First-principles data

optB88-vdW predicts that 2H-SnS2 (space group P-3m1, #164) has an energy of formation of -0.48 eV/atom. When it is measured, the formation enthalpy is -153.6 kJ/mol (298 K).